{"formula": "beta-Si3N4", "case": "B_Si defect", "xc": "HSE06", "r_min(B–N), charge state q = 0 [angstrom]": 1.59, "boron displacement from the lattice site in the 0 charge state [angstrom]": 0.09, "r_min(B–N), charge state q = -1 [angstrom]": 1.60, "boron displacement from the lattice site in the -1 charge state [angstrom]": 0.02}
{"formula": "GaN", "case": "B_Ga defect", "xc": "HSE06", "r_min(B–N), charge state q = 0 [angstrom]": 1.66, "boron displacement from the lattice site in the 0 charge state [angstrom]": 0.01}